rev-vdW-DF2 run on atomic B adsorbed on ferromagnetic Ni(111), boron coverage of 2.1 nm⁻², most stable position finished: vibrational frequency of B in the fixed host (lowest of three modes) = 434 cm⁻¹, vibrational frequency of B in the fixed host (middle of three modes) = 435 cm⁻¹, vibrational frequency of B in the fixed host (highest of three modes) = 567 cm⁻¹
DFT-r2SCAN run on single B atom inserted into amorphous Ti60Ni40, in one cell, at the highest saddle of the easiest endless path, with nearby atoms Ni 1.96, Ni 2.10, Ti 2.18, Ti 2.26, Ti 2.28, Ti 2.44, Ti 2.51 Å away (remark: a learned potential made the glass; no mode is imaginary here, as the unstable one also moves the host) finished: vibrational frequency of B in the fixed host (lowest of three modes) = 244 cm⁻¹, vibrational frequency of B in the fixed host (middle of three modes) = 532 cm⁻¹, vibrational frequency of B in the fixed host (highest of three modes) = 642 cm⁻¹